First-principles data

[r²SCAN] ZrNiSi2 (space group Cmcm), (001) surface, 9.6 Å film: surface energy = 1.6 J/m²
[PET-MAD-S 1.6 (machine-learned potential)] La2RuSi (space group R3m), (11-20) surface, 8.4 Å film: surface energy = 1.0 J/m²
[r²SCAN] In3NSb2 (100) (space group I-4m2), 4.2 Å film: surface energy = 0.3 J/m²
[HSE] WC-type ruthenium monoboride (11-20), 9.9 Å film (remark: doubtful: it includes the strain energy of another functional's geometry): surface energy = 3.2 J/m²
[PET-MAD-S 1.6 (machine-learned potential)] Au6Ag2Ge (010) (space group Cmmm), 14.1 Å film: surface energy = 0.9 J/m²
[GGA-PBEsol] LiTaIrAl (space group F-43m), (110) surface, 10.8 Å film: surface energy = 2.5 J/m²
[HSE] RhNi3 (100) (space group I4/mmm), 3.5 Å film (remark: doubtful: it includes the strain energy of another functional's geometry): surface energy = 1.8 J/m²
[vdW-DF-C09] MgZrRhIn (110) (space group F-43m), 4.6 Å film (remark: doubtful: it includes the strain energy of another functional's geometry): surface energy = 1.6 J/m²